Computed values

Task: estimate the DFT-PBEsol result for a (100) thin film of MoTaGe2Si2 (about 8 Å thick (on the ordered crystal's own axes)).
Answer: N(E) within ~0.2 eV of E$_{F}$ 0.596 states/eV per atom